Computed values

* Ba6O5F (C2/m), (010) face, 5.8 Å slab: optB88-vdW mean density of states in a window of roughly ±0.2 eV centred on EF 0.165 states/eV per atom
* Ta9Nb2 (C2/m), (001) face, 10.9 Å slab: r²SCAN+SOC mean density of states in a window of roughly ±0.2 eV centred on EF 1.308 states/eV per atom
* Co3NiSiGe (Pmn2_1), (100) face, 3.7 Å slab: HSE06 mean density of states in a window of roughly ±0.2 eV centred on EF 0.197 states/eV per atom, spin polarisation near the Fermi level 25.15 %, maximum local spin moment 1.816 Bohr magnetons
* ZrNbRu2 (Fm-3m): TASK mean density of states in a window of roughly ±0.2 eV centred on EF 0.824 states/eV per atom, Fermi-surface average of vF 3.913 10⁵ m/s
* MnFe2Co2 (Fmmm), (001) surface, 9.9 Å film: PBEsol mean density of states in a window of roughly ±0.2 eV centred on EF 1.340 states/eV per atom, spin polarisation near the Fermi level -13.27 %, maximum local spin moment 2.292 Bohr magnetons
* Sc2RuZn4 (P4/nmm), (100) face, 10.0 Å slab: PBEsol mean density of states in a window of roughly ±0.2 eV centred on EF 0.404 states/eV per atom
* Zr2AuZn (P4/mmm), (110) face, 6.6 Å slab: PBEsol mean density of states in a window of roughly ±0.2 eV centred on EF 1.106 states/eV per atom
* Pd5Ni2 (I4/mmm), (100) surface, 6.7 Å film: PBEsol mean density of states in a window of roughly ±0.2 eV centred on EF 1.815 states/eV per atom, spin polarisation near the Fermi level -39.05 %, maximum local spin moment 0.924 Bohr magnetons
* B19 WIr (Pmma), (110) surface, 8.2 Å film: PBEsol mean density of states in a window of roughly ±0.2 eV centred on EF 0.866 states/eV per atom
* Ta3TiC4 (I4/mmm), (100) surface, 6.6 Å film: r²SCAN mean density of states in a window of roughly ±0.2 eV centred on EF 0.290 states/eV per atom
* Nb6VPt (I4/mmm), (100) surface, 11.4 Å film: r²SCAN+SOC mean density of states in a window of roughly ±0.2 eV centred on EF 0.938 states/eV per atom
* Mn2Ni4Zn3 (C2/m), (001) face, 14.7 Å slab: PBEsol mean density of states in a window of roughly ±0.2 eV centred on EF 0.607 states/eV per atom, spin polarisation near the Fermi level -9.33 %, maximum local spin moment 3.106 Bohr magnetons
* CaRh2Al2 (P4/mbm), (100) surface, 11.1 Å film: r²SCAN+rVV10 mean density of states in a window of roughly ±0.2 eV centred on EF 0.375 states/eV per atom
* ScHf2Zn9, (100)-cut slab, film thickness ~8 Å, plane indexed on the ordered lattice: r²SCAN mean density of states in a window of roughly ±0.2 eV centred on EF 0.567 states/eV per atom
* Mg2Ir2Si (P4/mbm), (100) surface, 12.2 Å film: r²SCAN+SOC mean density of states in a window of roughly ±0.2 eV centred on EF 0.402 states/eV per atom
* ZrNiAuAl (P-3m1), (10-10) surface, 3.7 Å film: WC mean density of states in a window of roughly ±0.2 eV centred on EF 0.813 states/eV per atom
* Nb4B2SnAs (P-6m2), (11-20) face, 6.6 Å slab: r²SCAN+SOC mean density of states in a window of roughly ±0.2 eV centred on EF 0.551 states/eV per atom
* Zr3PtPd2Al3 (P-62m): r²SCAN mean density of states in a window of roughly ±0.2 eV centred on EF 0.647 states/eV per atom
* Mn3N2 (trimanganese dinitride) (R-3c), (0001) face, 9.1 Å slab: PBEsol mean density of states in a window of roughly ±0.2 eV centred on EF 0.828 states/eV per atom, spin polarisation near the Fermi level -24.45 %, maximum local spin moment 1.534 Bohr magnetons
* Li2CaAg2P2 (R-3m): GAM mean density of states in a window of roughly ±0.2 eV centred on EF 0.068 states/eV per atom
* Au3Sb2 (R-3m): vdW-DF3-opt1 mean density of states in a window of roughly ±0.2 eV centred on EF 0.436 states/eV per atom
* Mo2CoNi2Si4 (P-3m1), (11-20) face, 3.8 Å slab: HSEsol mean density of states in a window of roughly ±0.2 eV centred on EF 0.412 states/eV per atom
* MnCo5 (P4/mmm), (110) face, 6.9 Å slab: HSE06 (remark: doubtful) mean density of states in a window of roughly ±0.2 eV centred on EF 0.198 states/eV per atom
* RhZn2Ga (P63/mmc), (0001) surface, 15.8 Å film: HSE06 mean density of states in a window of roughly ±0.2 eV centred on EF 0.406 states/eV per atom